Calculated properties

Task: estimate the r²SCAN result for hexagonal WCo7 [P-6m2].
Answer: total magnetic moment per atom 1.10 Bohr magnetons per atom

Q: What does HSE06 give for tetragonal ordered Ag2In0.125Ga0.875BSe4 [I-4]?
A: The total magnetic moment per atom is 0.00 Bohr magnetons per atom.

Q: What does r²SCAN give for Ba3Ta4NbO15 [P4/mbm]?
A: The total magnetic moment per atom is 0.00 Bohr magnetons per atom.

Q: What does r²SCAN give for tetragonal PdCuH [P4/nmm]?
A: The total magnetic moment per atom is 0.00 Bohr magnetons per atom.